Relaxed structures from a DFT study of these cases:
- an N vacancy with added H near the interface of Al2O3 on GaN(0001)
- an N vacancy near the interface of Al2O3 on GaN(0001)

They can include metastable forms and reference structures, such as a clean host or a free molecule. Learned potentials proposed many of the starting structures, and made any amorphous part.

A periodic cell (Al52Ga75H5N74O79, charge +2), relaxed in r2SCAN:
285
Lattice="11.4785 0 0 -0.4415 11.47 0 -0.3313 -0.3754 23.6772" pbc="T T T"
N 7.854 5.493 0.043
N 0.791 10.083 0.042
N 8.733 2.454 0.106
N 2.521 3.999 0.071
N 10.939 4.784 0.104
N 6.536 0.166 0.227
N 0.323 1.68 0.173
N 4.745 6.261 0.169
N 6.96 8.549 0.154
N 3.902 9.357 0.188
N 1.68 7.063 0.254
N 10.039 7.83 0.3
N 9.148 10.886 0.282
Ga 2.15 2.172 0.64
Ga 5.159 1.477 0.652
Ga 10.466 3.007 0.744
Ga 7.351 3.733 0.659
Ga 4.318 4.46 0.714
Ga 1.206 5.239 0.742
Ga 2.543 10.619 0.726
Ga 8.295 0.729 0.838
Ga 9.566 5.999 0.786
Ga 6.555 6.747 0.759
Ga 3.484 7.569 0.792
Ga 0.331 8.358 0.812
Ga 5.668 9.824 0.813
Ga 10.957 11.331 0.781
Ga 8.677 9.085 0.876
N 2.097 2.162 2.637
N 5.184 1.435 2.657
N 10.501 2.972 2.71
N 7.393 3.725 2.673
N 4.302 4.478 2.701
N 1.217 5.258 2.73
N 9.606 6.012 2.749
N 6.524 6.783 2.731
N 2.538 10.612 2.705
N 10.95 11.365 2.735
N 8.285 0.689 2.773
N 3.433 7.552 2.767
N 0.35 8.321 2.781
N 8.72 9.087 2.807
N 5.644 9.849 2.759
Ga 2.533 3.922 3.187
Ga 3.439 0.923 3.313
Ga 0.337 1.688 3.33
Ga 5.644 3.203 3.313
Ga 7.833 5.492 3.348
Ga 4.772 6.258 3.334
Ga 1.666 7.04 3.293
Ga 6.509 0.18 3.355
Ga 8.723 2.48 3.356
Ga 10.921 4.745 3.369
Ga 10.041 7.795 3.377
Ga 6.953 8.566 3.393
Ga 3.871 9.36 3.356
Ga 0.795 10.116 3.388
Ga 9.172 10.881 3.385
H 2.855 5.079 4.884
N 6.517 0.174 5.31
N 3.428 0.955 5.286
N 0.361 1.711 5.3
N 8.755 2.468 5.319
N 5.665 3.207 5.286
N 2.558 4.165 5.261
N 10.925 4.768 5.331
N 7.831 5.516 5.307
N 4.732 6.277 5.307
N 10.07 7.801 5.334
N 6.968 8.587 5.34
N 3.852 9.345 5.315
N 0.792 10.089 5.339
N 9.19 10.884 5.338
Ga 11.382 -0.087 5.995
Ga 8.29 0.681 5.964
Ga 5.203 1.437 5.955
Ga 2.087 2.114 5.999
Ga 10.507 2.965 5.988
Ga 7.432 3.729 5.958
Ga 4.449 4.481 6.008
Ga 9.576 6.031 5.974
Ga 6.537 6.808 5.955
Ga 3.454 7.578 5.973
Ga 0.314 8.339 6.008
Ga 8.743 9.102 5.978
Ga 5.644 9.868 5.963
Ga 2.547 10.628 5.979
Ga 1.111 5.358 6.053
N -0.069 -0.085 7.94
N 8.295 0.671 7.911
N 5.179 1.454 7.892
N 2.103 2.228 7.912
N 10.522 2.961 7.937
N 7.418 3.741 7.901
N 4.327 4.512 7.899
N 9.6 6.026 7.915
N 6.536 6.819 7.89
N 3.411 7.575 7.892
N 0.351 8.315 7.935
N 8.768 9.095 7.919
N 5.629 9.882 7.9
N 2.532 10.643 7.915
N 1.207 5.285 7.97
Ga 5.654 3.221 8.537
Ga 4.775 6.312 8.513
Ga 6.979 8.623 8.527
Ga 3.864 9.381 8.549
Ga 6.516 0.203 8.566
Ga 3.434 0.941 8.594
Ga 0.342 1.678 8.642
Ga 8.739 2.45 8.554
Ga 2.576 3.996 8.555
Ga 10.879 4.753 8.609
Ga 7.835 5.53 8.573
Ga 1.673 7.076 8.619
Ga 10.054 7.79 8.601
Ga 0.792 10.1 8.625
Ga 9.195 10.885 8.589
N 5.634 3.257 10.444
N 4.779 6.332 10.417
N 6.989 8.673 10.449
N 6.487 0.256 10.504
N 3.397 0.934 10.532
N 8.744 2.456 10.482
N 2.599 3.986 10.496
N 7.813 5.539 10.524
N 10.071 7.759 10.54
N 3.852 9.382 10.475
N 9.22 10.893 10.526
N 0.348 1.643 10.618
N 10.875 4.75 10.561
N 1.698 7.039 10.571
N 0.8 10.024 10.573
Ga 1.223 5.224 11.023
Ga 7.398 3.724 11.066
Ga 4.38 4.564 11.082
Ga 6.513 6.877 11.088
Ga 3.491 7.6 11.107
Ga 8.773 9.118 11.107
Ga 5.634 9.93 11.074
Ga 8.28 0.673 11.19
Ga 5.146 1.523 11.185
Ga 2.124 2.22 11.209
Ga 10.476 2.931 11.161
Ga 2.536 10.617 11.215
Ga 9.533 6.029 11.294
Ga 0.335 8.247 11.275
Ga -0.51 11.276 11.313
H 8.312 0.607 12.72
O 1.107 5.039 12.842
O 6.59 7.401 12.841
O 4.77 1.952 12.948
O 7.319 3.364 12.877
O 4.786 4.791 12.911
O 3.889 7.52 12.895
O 9.081 8.968 12.926
O 5.327 10.015 12.879
O 1.836 2.462 13.033
O 10.399 3.01 13.084
O 9.036 6.136 13.136
O -0.244 10.716 13.098
O 2.553 10.834 13.083
O 0.227 7.855 13.161
Al 8.147 7.682 13.68
Al 5.607 3.314 13.754
Al 0.516 3.6 13.802
Al 5.301 8.405 13.82
Al 8.729 2.907 13.899
Al 4.043 6.076 13.921
Al 0.849 6.389 13.952
Al 4.155 10.918 13.951
Al 10.573 9.209 14.089
Al 1.137 11.132 14.322
Al 2.862 2.395 14.505
O 8.665 1.333 14.752
O -0.277 5.234 14.832
O 2.444 6.198 14.756
Al 9.349 5.74 14.92
O 6.969 8.636 14.858
O 5.551 0.485 15.009
O 4.126 3.605 14.986
O 4.254 9.439 14.976
O 5.089 6.871 15.068
O 9.646 7.63 15.102
O 3.071 0.731 15.193
O 0.437 0.776 15.205
O 6.662 2.985 15.224
O 8.979 4.028 15.188
O 0.709 9.604 15.228
O 9.447 10.258 15.226
O 1.381 3.14 15.347
Al 10.158 0.516 15.385
Al 7.037 1.182 15.596
O 7.538 5.957 15.658
Al 7.963 9.655 15.949
Al 6.507 7.332 16.135
Al 7.459 4.235 16.286
Al 4.514 0.85 16.498
Al 2.445 6.514 16.499
Al 0.64 2.008 16.643
Al -0.131 5.113 16.639
O 7.259 11.107 16.568
Al 4.331 3.97 16.717
Al 4.085 9.178 16.666
O 10.333 1.506 16.833
O 0.748 6.589 16.84
O 2.618 8.227 16.852
Al 0.971 9.043 16.882
O 9.746 5.835 16.973
Al 9.611 7.618 17.025
O 7.968 8.286 17.09
O 6.151 1.457 17.21
O 3.806 2.372 17.265
O 5.909 4.537 17.355
O 3.206 5.214 17.416
O 5.335 8.069 17.358
O 10.754 8.909 17.437
O 0.068 3.615 17.518
O 3.985 10.769 17.468
O 8.494 3.835 17.777
Al 9.518 2.457 18.038
Al 7.131 0.371 18.085
O 1.522 1.418 18.137
O 1.548 9.843 18.467
Al 9.054 5.369 18.705
O 8.483 1.182 18.77
Al 3.269 2.311 18.945
O 9.689 7.222 19.017
Al 5.069 7.68 19.065
Al 10.27 9.319 19.111
Al 1.532 -0.028 19.196
Al 5.88 4.637 19.177
O 5.904 10.794 19.26
O -0.631 11.036 19.297
Al 0.307 3.474 19.38
O 2.138 3.678 19.391
Al 2.916 5.328 19.371
O 4.638 6.013 19.427
O 1.651 6.644 19.446
O 3.744 8.814 19.444
O 8.685 10.127 19.385
Al 4.093 10.654 19.362
O 10.55 2.211 19.49
O 10.685 4.957 19.495
O 3.391 0.601 19.61
Al 1.936 8.448 19.648
Al 9.862 0.508 19.684
O 4.8 3.268 19.66
O 7.517 5.212 19.706
Al -0.209 6.676 19.832
O 6.495 8.092 19.946
Al 7.11 9.686 19.868
O 0.104 8.515 20.088
O 1.575 -0.289 21.138
O 6.719 2.066 21.345
O 0.522 3.605 21.319
O 3.026 5.154 21.311
O 3.98 10.621 21.333
O 9.328 0.636 21.42
Al 5.231 2.932 21.521
O 5.794 4.761 21.544
O 2.031 8.637 21.478
O 3.407 2.283 21.565
O 8.941 3.854 21.579
Al 7.587 5.128 21.632
O 10.79 6.33 21.578
O 7.231 9.758 21.644
Al 3.165 0.453 21.652
O 8.016 6.914 21.736
Al 2.23 3.64 21.829
O 4.829 7.638 21.756
O 10.023 9.262 21.761
Al 0.468 9.585 21.752
Al 8.336 2.128 21.887
Al 10.591 4.52 21.874
Al 6.627 8.067 21.881
Al 4.473 5.894 21.97
Al 3.661 8.998 21.995
Al 9.621 7.528 22.143
Al 8.757 10.478 22.133
H -0.048 1.279 22.829
H 6.242 -0.241 22.882
H 1.348 6.729 22.909
N 3.092 0.498 23.642
N 5.261 2.855 23.651

A periodic cell (Al52Ga75H5N74O79, charge +1, net moment 1 μB), relaxed in r2SCAN:
285
Lattice="11.4785 0 0 -0.4415 11.47 0 -0.3313 -0.3754 23.6772" pbc="T T T"
N 7.848 5.51 0.04
N 0.778 10.122 0.013
N 8.731 2.473 0.11
N 2.514 4.022 0.083
N 10.943 4.805 0.121
N 6.942 8.567 0.149
N 6.526 0.183 0.232
N 0.324 1.713 0.186
N 4.734 6.277 0.17
N 1.666 7.084 0.25
N 3.889 9.378 0.186
N 10.013 7.847 0.27
N 9.139 10.905 0.277
Ga 5.148 1.496 0.666
Ga 2.148 2.208 0.694
Ga 7.343 3.75 0.668
Ga 4.304 4.477 0.745
Ga 2.53 10.643 0.73
Ga 8.286 0.749 0.844
Ga 10.462 3.03 0.765
Ga 1.211 5.256 0.785
Ga 9.562 6.018 0.791
Ga 6.545 6.762 0.764
Ga 3.473 7.589 0.797
Ga 0.304 8.397 0.765
Ga 5.652 9.841 0.822
Ga 10.947 11.365 0.779
Ga 8.662 9.103 0.869
N 5.176 1.45 2.662
N 2.104 2.22 2.67
N 10.5 3.003 2.725
N 7.391 3.741 2.673
N 4.303 4.496 2.712
N 9.608 6.03 2.749
N 6.518 6.796 2.73
N 0.296 8.395 2.697
N 2.529 10.632 2.704
N 10.934 11.408 2.727
N 8.274 0.71 2.775
N 1.227 5.301 2.76
N 3.415 7.569 2.762
N 8.697 9.112 2.797
N 5.624 9.861 2.766
Ga 1.613 7.121 3.228
Ga 3.426 0.947 3.335
Ga 5.64 3.219 3.328
Ga 4.756 6.271 3.346
Ga 6.496 0.193 3.362
Ga 0.346 1.722 3.352
Ga 8.723 2.501 3.366
Ga 2.551 3.987 3.355
Ga 10.94 4.774 3.395
Ga 7.835 5.507 3.353
Ga 10.025 7.825 3.356
Ga 6.937 8.578 3.396
Ga 3.85 9.365 3.373
Ga 0.775 10.153 3.37
Ga 9.165 10.903 3.385
H 1.328 7.459 4.928
N 6.51 0.165 5.314
N 3.431 0.91 5.298
N 0.35 1.709 5.314
N 8.757 2.479 5.325
N 5.66 3.209 5.292
N 2.573 3.941 5.312
N 7.873 5.511 5.309
N 4.789 6.255 5.301
N 10.035 7.816 5.316
N 6.952 8.582 5.342
N 3.824 9.288 5.332
N 0.77 10.146 5.323
N 9.178 10.887 5.337
N 11.01 4.792 5.356
Ga 4.338 4.47 5.935
Ga 11.369 -0.049 5.993
Ga 8.283 0.687 5.959
Ga 5.189 1.437 5.951
Ga 2.113 2.166 5.981
Ga 10.522 2.98 5.987
Ga 7.417 3.734 5.955
Ga 9.63 6.024 5.973
Ga 6.561 6.785 5.954
Ga 3.513 7.492 6.025
Ga 0.233 8.437 5.971
Ga 8.715 9.109 5.971
Ga 5.619 9.855 5.962
Ga 2.542 10.613 5.979
Ga 1.31 5.184 6.077
N -0.072 -0.102 7.944
N 8.294 0.663 7.909
N 5.177 1.44 7.895
N 2.102 2.187 7.938
N 10.523 2.946 7.942
N 7.421 3.733 7.902
N 4.32 4.497 7.875
N 9.615 6.013 7.916
N 6.547 6.804 7.893
N 3.44 7.562 7.938
N 0.364 8.293 7.889
N 8.769 9.084 7.916
N 5.631 9.871 7.903
N 2.536 10.618 7.921
N 1.222 5.228 8.017
Ga 8.741 2.442 8.546
Ga 5.646 3.22 8.512
Ga 4.789 6.273 8.515
Ga 6.98 8.608 8.521
Ga 6.516 0.195 8.557
Ga 3.429 0.921 8.593
Ga 0.353 1.663 8.641
Ga 2.595 3.948 8.579
Ga 10.893 4.734 8.607
Ga 7.849 5.519 8.566
Ga 1.683 7.037 8.585
Ga 10.065 7.778 8.584
Ga 3.87 9.368 8.559
Ga 0.797 10.081 8.612
Ga 9.194 10.876 8.58
N 5.638 3.248 10.432
N 4.787 6.311 10.425
N 6.992 8.659 10.447
N 6.492 0.242 10.5
N 3.402 0.918 10.542
N 8.744 2.444 10.481
N 2.61 3.964 10.526
N 7.819 5.529 10.522
N 10.078 7.75 10.53
N 3.856 9.37 10.488
N 9.22 10.881 10.52
N 0.351 1.63 10.631
N 10.875 4.737 10.569
N 1.697 7.025 10.557
N 0.803 10.009 10.568
Ga 1.228 5.209 11.012
Ga 7.399 3.713 11.056
Ga 4.387 4.546 11.088
Ga 6.517 6.863 11.083
Ga 3.492 7.581 11.094
Ga 8.777 9.106 11.092
Ga 5.639 9.918 11.069
Ga 8.282 0.662 11.182
Ga 5.154 1.514 11.172
Ga 2.129 2.201 11.225
Ga 10.476 2.919 11.156
Ga 2.539 10.606 11.215
Ga 9.537 6.018 11.285
Ga 0.341 8.233 11.262
Ga -0.51 11.265 11.299
H 8.316 0.597 12.714
O 1.105 5.034 12.841
O 6.584 7.392 12.838
O 4.797 1.937 12.939
O 7.319 3.369 12.875
O 4.782 4.783 12.921
O 3.879 7.506 12.892
O 9.079 8.964 12.917
O 5.335 10 12.879
O 1.829 2.456 13.056
O 10.391 3.006 13.086
O 9.032 6.137 13.133
O -0.246 10.711 13.089
O 2.554 10.841 13.092
O 0.226 7.857 13.16
Al 5.602 3.309 13.747
Al 8.141 7.681 13.67
Al 0.501 3.6 13.799
Al 5.293 8.387 13.813
Al 8.724 2.908 13.893
Al 4.027 6.067 13.925
Al 0.839 6.385 13.943
Al 4.166 10.902 13.938
Al 10.568 9.209 14.074
Al 1.129 11.15 14.309
Al 2.828 2.411 14.544
O 8.646 1.335 14.75
O -0.293 5.239 14.825
O 2.426 6.203 14.765
Al 9.336 5.742 14.915
O 6.962 8.631 14.854
O 5.527 0.479 15.012
O 4.11 3.607 14.992
O 4.244 9.427 14.971
O 5.08 6.865 15.064
O 9.645 7.631 15.099
O 0.408 0.793 15.175
O 3.034 0.752 15.221
O 6.646 2.986 15.227
O 8.974 4.023 15.189
O 0.704 9.633 15.23
O 9.434 10.252 15.214
Al 10.135 0.508 15.372
O 1.346 3.159 15.369
Al 7.017 1.182 15.593
O 7.527 5.952 15.648
Al 7.951 9.652 15.946
Al 6.497 7.327 16.129
Al 7.454 4.232 16.289
Al 4.492 0.851 16.5
Al 2.415 6.505 16.512
Al 0.611 1.984 16.639
Al -0.164 5.074 16.632
O 7.247 11.106 16.563
Al 4.334 3.976 16.721
Al 4.063 9.171 16.661
O 10.315 1.449 16.845
O 0.737 6.51 16.897
O 2.579 8.229 16.85
Al 0.969 9.112 16.889
O 9.725 5.835 16.963
Al 9.614 7.62 17.018
O 7.964 8.28 17.084
O 6.136 1.454 17.207
O 3.801 2.381 17.273
O 5.32 8.067 17.35
O 5.911 4.541 17.361
O 3.219 5.224 17.418
O 10.759 8.913 17.433
O -0.026 3.566 17.515
O 3.966 10.765 17.46
O 8.491 3.833 17.776
Al 9.548 2.473 18.029
Al 7.134 0.384 18.082
O 1.502 1.411 18.12
O 1.546 9.872 18.473
Al 9.047 5.372 18.698
O 8.479 1.205 18.764
Al 3.277 2.332 18.957
O 9.684 7.235 19.007
Al 5.057 7.69 19.062
Al 10.253 9.318 19.112
Al 1.517 -0.007 19.205
Al 5.877 4.649 19.187
O 5.891 10.812 19.254
O -0.645 11.034 19.306
Al 0.295 3.481 19.389
O 2.119 3.69 19.356
Al 2.913 5.333 19.373
O 4.634 6.024 19.427
O 3.734 8.827 19.431
O 8.665 10.136 19.358
Al 4.078 10.669 19.357
O 10.551 2.209 19.508
O 10.69 4.97 19.465
O 1.66 6.656 19.459
O 3.385 0.621 19.603
Al 1.93 8.46 19.647
Al 9.848 0.515 19.679
O 4.791 3.286 19.666
O 7.517 5.218 19.705
Al -0.207 6.681 19.816
O 6.48 8.108 19.939
Al 7.095 9.702 19.865
O 0.1 8.521 20.077
O 1.566 -0.258 21.131
O 6.717 2.098 21.347
O 0.521 3.632 21.319
O 3.025 5.153 21.307
O 3.966 10.639 21.329
O 9.309 0.644 21.414
Al 5.223 2.952 21.543
O 5.788 4.781 21.54
O 2.021 8.666 21.47
O 3.393 2.303 21.561
O 8.946 3.871 21.584
Al 7.583 5.14 21.64
O 10.773 6.338 21.56
O 7.221 9.771 21.637
Al 3.153 0.475 21.667
O 7.995 6.929 21.721
O 4.811 7.654 21.748
O 10.006 9.277 21.734
Al 0.457 9.613 21.742
Al 8.334 2.146 21.893
Al 2.221 3.656 21.862
Al 10.592 4.536 21.904
Al 6.61 8.082 21.881
Al 4.462 5.908 21.977
Al 3.649 9.018 22.001
Al 9.602 7.54 22.119
Al 8.745 10.492 22.134
H -0.029 1.323 22.841
H 6.23 -0.225 22.887
H 1.343 6.721 22.905
N 3.08 0.526 23.65
N 5.25 2.876 23.653

A periodic cell (Al52Ga75H5N74O79), relaxed in r2SCAN:
285
Lattice="11.4785 0 0 -0.4415 11.47 0 -0.3313 -0.3754 23.6772" pbc="T T T"
N 2.526 3.98 0.044
N 7.847 5.493 0.04
N 8.72 2.444 0.1
N 10.925 4.768 0.089
N 0.79 10.06 0.054
N 6.527 0.157 0.231
N 0.325 1.667 0.171
N 4.731 6.261 0.186
N 1.673 7.038 0.245
N 6.959 8.544 0.159
N 3.893 9.339 0.209
N 10.05 7.825 0.31
N 9.145 10.877 0.286
Ga 5.152 1.475 0.668
Ga 2.149 2.175 0.677
Ga 10.461 2.99 0.744
Ga 7.344 3.732 0.67
Ga 4.3 4.456 0.742
Ga 1.207 5.207 0.745
Ga 8.288 0.721 0.847
Ga 9.566 5.994 0.797
Ga 6.541 6.743 0.781
Ga 5.66 9.814 0.832
Ga 2.539 10.613 0.75
Ga 10.96 11.318 0.795
Ga 3.447 7.55 0.858
Ga 0.354 8.323 0.875
Ga 8.682 9.072 0.896
N 2.106 2.164 2.645
N 5.179 1.44 2.659
N 10.478 2.939 2.693
N 7.388 3.728 2.671
N 4.3 4.486 2.704
N 1.194 5.16 2.652
N 9.599 6.013 2.748
N 6.509 6.785 2.744
N 2.537 10.609 2.714
N 10.948 11.353 2.735
N 8.277 0.68 2.774
N 3.377 7.533 2.809
N 0.387 8.276 2.827
N 8.727 9.078 2.822
N 5.639 9.844 2.768
Ga 3.428 0.924 3.338
Ga 0.345 1.685 3.338
Ga 5.632 3.217 3.327
Ga 2.542 3.936 3.319
Ga 10.915 4.715 3.345
Ga 6.497 0.182 3.363
Ga 8.712 2.476 3.362
Ga 7.829 5.5 3.357
Ga 4.734 6.273 3.364
Ga 10.076 7.793 3.399
Ga 6.953 8.565 3.409
Ga 3.855 9.338 3.371
Ga 0.794 10.092 3.401
Ga 9.174 10.88 3.397
Ga 1.628 6.859 3.533
N 6.524 0.218 5.313
N 3.427 0.956 5.298
N 0.337 1.727 5.297
N 8.732 2.487 5.32
N 5.641 3.256 5.288
N 2.551 3.957 5.277
N 10.907 4.745 5.298
N 7.843 5.546 5.312
N 4.715 6.335 5.329
N 3.909 9.429 5.32
N 0.769 10.204 5.34
N 9.177 10.899 5.348
N 10.116 7.832 5.361
N 6.977 8.604 5.355
Ga 1.246 5.364 5.732
Ga 5.183 1.478 5.942
Ga 7.405 3.759 5.947
Ga 4.292 4.518 5.915
Ga 11.368 -0.018 5.992
Ga 8.287 0.709 5.963
Ga 2.095 2.216 5.96
Ga 10.503 2.988 5.965
Ga 9.624 6.038 5.957
Ga 6.528 6.814 5.959
Ga 3.526 7.694 6.037
H 1.88 8.006 5.963
Ga 8.75 9.112 5.983
Ga 5.669 9.919 5.964
Ga 2.548 10.665 5.978
Ga 0.3 8.503 6.089
N 1.228 5.337 7.828
N -0.081 -0.06 7.95
N 8.295 0.699 7.917
N 5.173 1.476 7.891
N 2.09 2.232 7.923
N 10.52 2.986 7.927
N 7.411 3.764 7.897
N 4.315 4.537 7.858
N 9.605 6.051 7.907
N 6.545 6.837 7.9
N 8.761 9.118 7.931
N 5.637 9.914 7.912
N 2.53 10.657 7.928
N 3.459 7.606 7.955
N 0.317 8.365 8.005
Ga 8.741 2.485 8.536
Ga 5.629 3.258 8.499
Ga 2.549 4.035 8.483
Ga 10.934 4.793 8.522
Ga 4.783 6.309 8.506
Ga 6.975 8.642 8.523
Ga 6.514 0.237 8.559
Ga 3.418 0.97 8.578
Ga 0.345 1.706 8.623
Ga 7.848 5.546 8.555
Ga 1.676 7.089 8.557
Ga 10.042 7.809 8.61
Ga 3.871 9.414 8.566
Ga 0.788 10.139 8.645
Ga 9.192 10.909 8.586
N 5.626 3.278 10.427
N 4.785 6.341 10.422
N 6.487 0.279 10.507
N 3.395 0.956 10.534
N 8.739 2.483 10.473
N 2.589 4.011 10.463
N 10.883 4.775 10.516
N 7.816 5.555 10.517
N 1.697 7.06 10.547
N 6.987 8.69 10.454
N 3.854 9.41 10.497
N 9.216 10.912 10.533
N 0.34 1.664 10.618
N 10.061 7.777 10.555
N 0.8 10.055 10.597
Ga 7.387 3.743 11.047
Ga 1.222 5.247 10.99
Ga 10.476 2.965 11.124
Ga 4.365 4.577 11.06
Ga 6.516 6.889 11.075
Ga 3.49 7.613 11.083
Ga 8.769 9.138 11.105
Ga 5.637 9.952 11.069
Ga 8.281 0.702 11.176
Ga 5.141 1.547 11.168
Ga 2.117 2.251 11.179
Ga 2.537 10.647 11.219
Ga -0.073 -0.165 11.312
Ga 9.539 6.037 11.268
Ga 0.338 8.263 11.252
H 8.316 0.654 12.709
O 1.091 5.054 12.82
O 6.591 7.399 12.839
O 4.78 1.953 12.946
O 7.31 3.386 12.871
O 4.758 4.79 12.909
O 3.887 7.532 12.884
O 9.074 8.987 12.932
O 5.348 10.019 12.884
O 1.839 2.483 13.021
O 10.393 3.028 13.066
O 9.041 6.145 13.13
O -0.25 10.735 13.106
O 2.559 10.851 13.1
O 0.225 7.876 13.16
Al 5.598 3.325 13.743
Al 8.15 7.686 13.668
Al 0.511 3.61 13.778
Al 5.304 8.401 13.807
Al 8.725 2.914 13.876
Al 4.029 6.088 13.907
Al 0.836 6.399 13.931
Al 4.171 10.91 13.94
Al 10.572 9.224 14.076
Al 1.135 11.151 14.321
Al 2.848 2.411 14.502
O 8.651 1.343 14.749
O 2.429 6.209 14.747
O -0.285 5.246 14.823
Al 9.343 5.743 14.91
O 6.967 8.634 14.856
O 5.53 0.488 15.013
O 4.119 3.603 14.994
O 4.257 9.435 14.972
O 5.082 6.87 15.059
O 9.642 7.634 15.102
O 0.42 0.794 15.19
O 3.04 0.761 15.218
O 6.648 2.988 15.222
O 8.971 4.028 15.176
O 0.709 9.629 15.235
O 9.443 10.263 15.229
O 1.362 3.155 15.338
Al 10.145 0.522 15.373
Al 7.021 1.188 15.591
O 7.529 5.954 15.655
Al 7.96 9.652 15.946
Al 6.5 7.33 16.126
Al 7.454 4.233 16.282
Al 4.492 0.855 16.501
Al 2.429 6.51 16.493
Al 0.631 2.002 16.636
Al -0.144 5.098 16.629
O 7.244 11.103 16.558
Al 4.329 3.969 16.723
Al 4.077 9.173 16.661
O 10.32 1.491 16.831
O 2.601 8.228 16.837
O 0.742 6.559 16.861
Al 0.969 9.072 16.887
O 9.735 5.831 16.961
Al 9.612 7.617 17.022
O 7.965 8.282 17.086
O 6.142 1.454 17.209
O 3.803 2.376 17.288
O 5.33 8.066 17.35
O 5.909 4.532 17.36
O 3.206 5.219 17.406
O 10.755 8.91 17.437
O 0.044 3.597 17.507
O 3.976 10.765 17.461
O 8.492 3.829 17.77
Al 9.518 2.453 18.035
Al 7.124 0.365 18.078
O 1.497 1.401 18.126
O 1.545 9.846 18.471
Al 9.051 5.367 18.698
O 8.477 1.177 18.762
Al 3.3 2.319 18.983
O 9.687 7.223 19.004
Al 5.065 7.678 19.062
Al 10.263 9.308 19.119
Al 1.525 -0.026 19.201
Al 5.882 4.643 19.188
O 5.896 10.789 19.255
O -0.64 11.026 19.306
Al 0.306 3.47 19.374
O 2.138 3.677 19.368
Al 2.917 5.327 19.373
O 4.637 6.012 19.407
O 1.654 6.641 19.45
O 3.735 8.807 19.419
O 8.673 10.121 19.365
Al 4.081 10.644 19.364
O 10.545 2.205 19.488
O 10.689 4.958 19.462
O 3.386 0.592 19.598
Al 9.853 0.502 19.683
O 4.809 3.272 19.668
O 7.52 5.216 19.702
Al 1.932 8.445 19.654
Al -0.212 6.669 19.826
O 6.489 8.09 19.943
Al 7.104 9.683 19.872
O 0.103 8.504 20.085
O 1.572 -0.297 21.14
O 6.713 2.066 21.332
O 0.521 3.613 21.298
O 3.036 5.141 21.3
O 3.968 10.603 21.33
O 9.314 0.625 21.413
O 3.4 2.272 21.531
Al 5.231 2.934 21.55
O 5.79 4.771 21.539
O 2.032 8.633 21.477
O 8.933 3.847 21.564
O 10.773 6.316 21.562
O 7.23 9.754 21.642
Al 3.158 0.442 21.675
Al 7.586 5.131 21.651
O 8.018 6.919 21.735
Al 2.228 3.632 21.835
O 4.823 7.635 21.751
O 10.019 9.258 21.751
Al 0.469 9.577 21.778
Al 8.325 2.124 21.892
Al 10.584 4.508 21.887
Al 6.624 8.063 21.896
Al 4.463 5.892 22.002
Al 3.653 8.988 22.029
Al 8.755 10.472 22.145
Al 9.627 7.522 22.162
H -0.029 1.264 22.827
H 6.232 -0.25 22.887
H 1.348 6.727 22.904
N 3.088 0.492 23.643
N 5.251 2.856 23.643
